Computed values

vdW-DF2 run on atomic F adsorbed on bare TiN(111), ending in Ti, surface coverage 1.08 /nm² finished: d_min(F_ads-Ti_surf) = 2.19 Å
rev-vdW-DF2 run on SiClF₃* on TiSi₂(131) (C54 phase, Si/Ti termination, cell with a < b < c) finished: d_min(F–Ti), adsorbate F to surface Ti = 2.26 Å, d_max(F-Si) within the adsorbate = 1.62 Å, d_Si–Cl of the adsorbed species = 1.99 Å